Calculated properties

AlN, Li–Ti defect pair (Li_Al–Ti_Al), in its lowest form at each charge by r²SCAN (remark: not checked against measurements) -> relaxation volume ΔV_rel of the -1 charge state, Fermi energy at the valence band edge 5.2 Å³, relaxation volume for q = -1, EF at the CBM -1.6 Å³, dE_f/dε_∥ ((001) biaxial strain, tension positive, charge state -1, EF = E_VBM) -279 meV/%, strain derivative of the defect formation energy for uniaxial stress along [100] (tensile strain positive), charge state -1, EF at the VBM, minimum over defect orientations -111 meV/%, strain coefficient of the formation energy (tension positive) for uniaxial loading along [100] with free lateral relaxation, most positive over orientations, charge -1, Fermi level at EV -94 meV/%